Calculated properties

LAK on r²SCAN geometries gives an O atom (bonded to 2 In, 1 Ga and 1 Zn; 2.95 Å from the defect) at an O vacancy holding one H (charge +1; as H on metal; the missing O was bonded to 2 In, 1 Ga and 1 Zn; nearest metals In at 2.1 Å, Zn at 2.2 Å, Ga at 2.2 Å, In at 2.8 Å and Ga at 3.3 Å) in InGaZnO4 (amorphous, quench rate = 3 K/ps) (remark: such values missed their lab check; a learned potential made the glass; includes a lasting rearrangement of the glass) a ¹⁷O QCC (C_Q) of 3.20 MHz.

ωB97M-V//r²SCAN+rVV10 gives the reaction O-H* + SiH2(NEt2)2 → O-SiH2(NEt2)* + HNEt2 (first ligand exchange) on hydroxylated m-ZrO2(-111), OH_br density = 4.5 nm⁻² (br = bridging) (surface supercell of 1.33 nm²) (remark: r2SCAN+rVV10 missed its lab check on barriers; a higher saddle may lie on the way) an activation energy from the adsorbed state of 0.53 eV, a transition-state energy relative to the separated reactants of -1.48 eV and an overall barrier height, largest energy difference between any state and a later, higher one, counting desorption of 1.41 eV.